First-principles data

## La/Sc co-doped SrTiO₃ perovskite (1 La replacing Sr and 1 Sc replacing Ti per 8 f.u.), one quasi-random cell, stress-free, space group R3, pseudocubic axes a ≤ b ≤ c
r²SCAN+rVV10 results
remark: not checked against measurements; the cell is polar, so this may be a frozen ferroelectric's response; omits the quantum motion that keeps real SrTiO3 non-polar; includes local shifts around the defects
ionic polarization from formal charges: 13.2 μC/cm²

## (Bi, Na) co-doped SrTiO₃ perovskite (1 Bi and 1 Na on Sr sites per 4 f.u.), min-energy config. found, stress = 0, SG Pm, axes apc ≤ bpc ≤ cpc
r²SCAN+rVV10 results
remark: not checked against measurements; the cell is polar, so this may be a frozen ferroelectric's response; omits the quantum motion that keeps real SrTiO3 non-polar; includes local shifts around the defects
ionic polarization from formal charges: 39.9 μC/cm²

## rutile-type TiO₂ with 2 substitutional Pb on the Ti sublattice and 2 vacancies on the O sublattice per 8-formula-unit cell, lowest-energy configuration in the search, zero-stress geometry, symmetry Cm, a ≤ b along the parent rutile axes
DFT (PBEsol) results
remark: not checked against measurements; the rutile cell is probably only metastable; the rutile cell is partly reconstructed; the cell is polar, so this may be a frozen ferroelectric's response; undoped rutile TiO2 comes out much too soft; includes local shifts around the defects
ionic polarization from formal charges: 40.6 μC/cm²

## SrTiO₃ perovskite with 2 Gd on Sr sites and 1 strontium vacancy per 8 f.u., lowest arrangement found, stress-free, space group Pmm2, pseudocubic axes a ≤ b ≤ c
DFT (PBEsol) results
remark: not checked against measurements; the cell is polar, so this may be a frozen ferroelectric's response; omits the quantum motion that keeps real SrTiO3 non-polar; includes local shifts around the defects
ionic polarization from formal charges: 39.9 μC/cm²

## anatase-phase TiO₂ with tantalum substituting for 4 of the titanium atoms and 1 titanium vacancy in 16 formula units, most stable of the configurations tested, unstressed, C2 space group, axes in the ideal anatase setting with a ≤ b
DFT-LDA results
remark: not checked against measurements; functionals disagree on whether it's polar; the cell is polar, so this may be a frozen ferroelectric's response; includes local shifts around the defects
ionic polarization from formal charges: 2.1 μC/cm²

## perovskite SrTiO3 with 1 Zn for Ti and 1 O vacancy in 8 formula units, lowest arrangement found, stress-free, space group P1, pseudocubic axes a ≤ b ≤ c
DFT (PBEsol) results
remark: not checked against measurements; the cell is polar, so this may be a frozen ferroelectric's response; omits the quantum motion that keeps real SrTiO3 non-polar; includes local shifts around the defects
ionic polarization from formal charges: 5.5 μC/cm²

## perovskite CaTiO3 with 6 Zr for Ti in 8 formula units, one quasi-random cell, stress-free, space group P21, pseudocubic axes a ≤ b ≤ c
DFT (PBEsol) results
remark: not checked against measurements; the cell is polar, so this may be a frozen ferroelectric's response; includes local shifts around the defects
ionic polarization from formal charges: 6.1 μC/cm²

## a (111) superlattice of perovskite SrTiO3 and LaAlO3, 3 and 1 cation planes in turn, stress-free, space group P1, pseudocubic axes a ≤ b ≤ c
DFT-LDA results
remark: not checked against measurements; the cell is polar, so this may be a frozen ferroelectric's response; omits the quantum motion that keeps real SrTiO3 non-polar
ionic polarization from formal charges: 3.9 μC/cm²